Computed values

With DFT (r2SCAN), we obtain for v_Si–C_i in NbSi2 [No. 180] (remark: not checked against measurements) a formation energy relative to the C_Si substitution of -0.16 eV, a relative formation energy of C (most stable site = 0) under extreme Nb-rich conditions, at which a native defect forms at no energy cost of 0.00 eV, a relative formation energy of C (most stable site = 0) under extreme Si-rich conditions, at which a native defect forms at no energy cost of 2.51 eV and a ΔE_f relative to the most stable C site (midpoint chemical potentials) of 0.52 eV.